Simulation summary

compound & space group & system & functional & remark & result \\
\hline
ordered AlP$_{0.5}$Sb$_{0.5}$ & P$\bar{4}$m2 & +1.2% [100] uniaxial strain & rev-vdW-DF2 & - & E$_{strain}$ 1.053 meV/atom; uniaxial stress σ (positive in tension) 1.132 GPa \\
ferroelectric orthorhombic zirconia & - & -0.8% [001] uniaxial strain & MACE-MPA-0 (machine-learned potential) & - & E$_{strain}$ 0.760 meV/atom; uniaxial stress σ (positive in tension) -2.574 GPa \\
WMoSe3Te & P3m1 & -3% uniaxial strain along [1-100] & SevenNet-l3i5+D3(BJ) (machine-learned potential) & - & E$_{strain}$ 5.553 meV/atom; uniaxial stress σ (positive in tension) -2.788 GPa \\
Li2TaNbO6 & R3 & -2.25% uniaxial strain along [0001], other dimensions held & DFT (PBEsol) & - & E$_{strain}$ 4.746 meV/atom; uniaxial stress σ (positive in tension) -5.953 GPa \\
HfSSe & R3m & -1.2% [1$\bar{1}$00] uniaxial strain & PBE+D3(BJ) & - & E$_{strain}$ 1.274 meV/atom; uniaxial stress σ (positive in tension) -1.433 GPa \\
cubic perovskite lanthanum aluminate & - & +0.75% shear, axes [110] and [001] & optB88-vdW & - & E$_{strain}$ 0.324 meV/atom; shear stress τ 1.250 GPa \\
TiTaNi2Al4 & Pmm2 & +2.25% shear strain between [001] and [010] & revTPSS & doubtful: it includes the strain energy of another functional's geometry & E$_{strain}$ 0.588 meV/atom \\
SiO$_2$ (silica) & Ima2 & -2.4% biaxial strain parallel to (001) & non-SCC DFTB (tight binding) & - & E$_{strain}$ 7.807 meV/atom; mean in-plane stress σ$_∥$ (positive = tensile) -3.112 GPa \\
ZrCl$_4$ (zirconium tetrachloride) & P2/c & -2.4% [100] uniaxial strain & PBE+D3(BJ) & - & E$_{strain}$ 0.842 meV/atom; uniaxial stress σ (positive in tension) -0.330 GPa \\
MoCSi & I4mm & +1.6% biaxial strain parallel to (001) & PET-OMat-S (machine-learned potential) & - & E$_{strain}$ 10.79 meV/atom; mean in-plane stress σ$_∥$ (positive = tensile) 8.647 GPa \\
In$_2$GaAl$_2$P$_5$ & Cm & -3% biaxial (010) strain at constant perpendicular cell length & WC & - & E$_{strain}$ 24.40 meV/atom; mean in-plane stress σ$_∥$ (positive = tensile) -6.114 GPa \\
rutile (titanium dioxide) & - & +2% [100] uniaxial strain & CHGNet 0.3.0 (machine-learned potential) & - & E$_{strain}$ 1.775 meV/atom; uniaxial stress σ (positive in tension) 2.716 GPa \\